Within PBEsol, Ge2ZrSnO6 [R3m] (-1% (10-10) biaxial strain) (remark: doubtful) is found to have an orientationally averaged effective hole mass (harmonic average) of 1.982 m_0.